DFT results

HSE06 run on Lu2ZrO5 (C2/c) finished: calculated direct band gap = 5.96 eV, calculated fundamental gap including spin–orbit effects = 5.86 eV